{"formula": "RbCO3", "sg": "R-3c, rhombohedral", "xc": "HISS", "remark": "without LO-TO splitting", "highest zone-center phonon [cm-1]": 1488}
{"formula": "CaCuBiTe3", "sg": "P21/m, monoclinic", "xc": "PBEsol", "formation energy [eV/atom]": -0.59}
{"formula": "RbAgSnCl6", "sg": "P312", "xc": "r2SCAN", "remark": "doubtful", "hole mass (harmonic mean over directions) [m_e]": 5.037}
{"formula": "BaCa2I6", "sg": "P-31m", "xc": "HSE06+BSE", "binding energy of the lowest direct exciton [eV]": 0.699, "refractive index at 589 nm with excitons": 2.102}